Calculated properties

Compound, Symmetry, Theory, Average volume per atom [Å3/atom]
Zr2Ir3Pt3, Pmmm, r²SCAN, 15.8